r2SCAN+rVV10 gives cesium zirconium telluride (Cs4ZrTe4) (C2/c, No. 15) a net spin moment of 0.00 μB/atom.

r2SCAN predicts that V_Ti× in dysprosium titanium silicide (DyTiSi) (P4/nmm, No. 129) (titanium chemical potential at its upper limit) has a formation energy of 2.68 eV.

r2SCAN gives copper zinc gallium telluride (CuZn2GaTe4) (I-42m, No. 121) a mean atomic volume of 27.9 A^3/atom.

r2SCAN gives molybdenum nitride (Mo3N2) (Immm, No. 71) a net spin moment of 0.00 μB/atom.

a learned potential, on slabs that it relaxed and DFT didn't gives strontium lanthanum manganese oxide (Sr3LaMn2O8) (Amm2, No. 38) an average surface energy of the equilibrium crystal shape from slabs relaxed with a machine-learned potential rather than DFT of 1.104 J/m², a percentage area of the dominant form in the equilibrium habit, from slabs optimised with a machine-learned interatomic potential and not DFT of 38 %, a Wulff shape flatness (MLIP-relaxed slabs, no DFT relaxation) of 1.14, a Wulff shape elongation (MLIP-relaxed slabs, no DFT relaxation) of 1.03 and an equilibrium morphology sphericity (slabs optimised by ML potential, not by DFT) of 0.87.

r2SCAN predicts that titanium zinc nitride (Ti4ZnN2) (P63/mmc, No. 194) has a mean atomic volume of 12.8 A^3/atom.

r2SCAN predicts that molybdenum germanide (Mo5Ge3) (I4/mcm, No. 140) has an incompressibility of 231 GPa.

r2SCAN+rVV10 predicts that Sr2PdGe (Amm2) has a shear modulus G of 16 GPa and a Young's modulus of 42 GPa.

r2SCAN gives a (112) slab of Sr2SnBi2 intermetallic (Immm, No. 71) a γ_surf of 0.46 J/m².

HSE06 gives nickel gallium selenide (NiGa2Se4) (P-3m1, No. 164) a calculated E_gap of 1.51 eV.

RPA on RPBE's orbitals, for r2SCAN's lowest face gives Sr2AgZn (Amm2) a surface energy γ (RPA) of 0.47 J/m².

HSE06+D3 predicts that HgGeTe (P3m1, No. 156) has a volumetric mass density of 8.58 g/cm^3 and a formation energy with respect to competing phases of 149 meV atom⁻¹.